Formula  Case  Functional  Remark  E_f (q = +1) [eV]
Cl_O in amorphous In-Ga oxide (In:Ga = 2:1)  in place of an O atom that was bonded to Ga at 1.87 and 1.89 Å and In at 2.41 and 2.47 Å, Fermi level at the bottom of the conduction band, with 1/2 Cl2 and 1/2 O2 as references  HISS  a learned potential made the glass; not checked against measurements; one site in one model; includes a lasting rearrangement of the glass  2.22